{"compound": "sodium lithium cobalt oxide NaLiCo2O4", "space_group": "R-3m, no. 166", "system": "1 + 1 superlattice", "method": "DFT (r2SCAN)", "directionally averaged hole effective mass (harmonic mean) [mₑ]": 3.766}
{"compound": "scandium indium yttrium nitride Sc2InYN4", "space_group": "P2/m, no. 10", "method": "DFT (PBEsol)", "directionally averaged hole effective mass (harmonic mean) [mₑ]": 0.399, "VRH shear modulus G [GPa]": 125.3, "Young's modulus (Voigt–Reuss–Hill average) [GPa]": 308.3, "Hill-averaged Poisson ratio": 0.230, "polycrystalline P-wave velocity [km s⁻¹]": 7.780}
{"compound": "BrCl3Lu2S4Sc2", "space_group": "Fmm2, no. 42", "method": "SCAN+rVV10", "remark": "doubtful", "directionally averaged hole effective mass (harmonic mean) [mₑ]": 0.668}
{"compound": "Ba2GaO6Sb", "space_group": "Fm-3m, no. 225", "method": "hybrid DFT (HSE06)", "remark": "doubtful", "directionally averaged hole effective mass (harmonic mean) [mₑ]": 1.009}